Computed values

Task: estimate the r²SCAN on HSE06 geometries result for a Ca substitutional on Al paired with an interstitial H atom (Ca_Al–H_i) in AlN (charge +1, spin 1/2, about C1 symmetry, nucleus: N with 4 Al at 1.85 to 1.90 Å, 2.82 Å from the atom with the most spin) (remark: in a test radical the isotropic part was over 25% off the all-electron value).
Answer: isotropic ¹⁴N hyperfine coupling a 4.23 MHz and axial ¹⁴N hyperfine coupling b (A∥ = a + 2b) 3.59 MHz

Task: estimate the PBEsol on HSE06 geometries result for a B-on-N antisite paired with a Si substitutional on B (B_N–Si_B) in hexagonal BN (at the measured lattice, charge 0, spin 1/2, about Cs symmetry, nucleus: N with 3 B at 1.45 to 1.46 Å, 3.18 Å from the atom with the most spin).
Answer: isotropic ¹⁴N hyperfine coupling a 2.27 MHz, axial ¹⁴N hyperfine coupling b (A∥ = a + 2b) 0.88 MHz, quadrupole coupling eQVzz/h of ¹⁴N -0.09 MHz and net spin on the atom (in its Voronoi cell) 0.016 electrons

Task: estimate the PBEsol on HSE06 geometries result for an As substitutional on N paired with a Mn substitutional on Ga (As_N–Mn_Ga) in GaN (charge -1, spin 5/2, about C3v symmetry, nucleus: N with 4 Ga at 1.96 to 1.99 Å, 2.68 Å from the atom with the most spin).
Answer: isotropic ¹⁴N hyperfine coupling a 7.14 MHz, axial ¹⁴N hyperfine coupling b (A∥ = a + 2b) 0.36 MHz, quadrupole coupling eQVzz/h of ¹⁴N 0.11 MHz and net spin on the atom (in its Voronoi cell) 0.053 electrons